Calculated properties

* K<sub>2</sub>Li<sub>2</sub>HfSe<sub>4</sub> (space group #12): hybrid DFT (HSE06) calculated lowest direct bandgap 1.901 eV, shear modulus (VRH average) 20.45 GPa, VRH-averaged elastic modulus E 50.86 GPa, Poisson's ratio (Hill) 0.243, longitudinal sound speed in the polycrystalline material 3.684 km s⁻¹, polycrystalline shear wave velocity 2.145 km s⁻¹
* SrLaF<sub>5</sub> (space group #123): DFT-PBEsol (remark: doubtful) conduction-band effective mass 8.64 mₑ
* Sc4O3 (space group I4/mmm): DFT (r2SCAN) density of electronic states g(E) within roughly 0.2 eV on either side of the Fermi level 0.639 states/eV per atom
* CClN (space group Pmmn), at 4.5 GPa: HSE06+D3 conduction-band effective mass 0.71 mₑ
* Pd3Ni7 (space group C2/m): optPBE-vdW density of electronic states g(E) within roughly 0.2 eV on either side of the Fermi level 1.615 states/eV per atom, spin polarization ratio near the Fermi energy -78.10 %, maximum local spin moment 0.702 μ_B
* CaCu<sub>2</sub>Al (space group #194): DFT-PBEsol density of electronic states g(E) within roughly 0.2 eV on either side of the Fermi level 0.441 states/eV per atom
* Ti<sub>2</sub>RhNi<sub>8</sub> (space group #12): DFT (r2SCAN) density of electronic states g(E) within roughly 0.4 eV on either side of the Fermi level 1.104 states/eV per atom
* CsCl<sub>3</sub> (space group #166): DD-r²SCANH calculated bandgap energy 6.57 eV
* AgScSe2 (space group P42/m): OFR2 directional harmonic mean hole mass ⟨1/m<sub>h</sub>*⟩⁻¹ 1.111 mₑ
* NbNi<sub>8</sub> (space group #139), ε<sub>biax</sub> = +1.5% in the (100) plane: DFT-PBEsol mean atomic volume 11.2 Å³/atom
* B3Al5Sb7As (space group R3m): PET-MAD-S 1.6+D3(BJ) (machine-learned potential) mean atomic volume 23.9 Å³/atom
* RhSeBr (space group #156): r²SCAN+rVV10 conduction-band effective mass 0.91 mₑ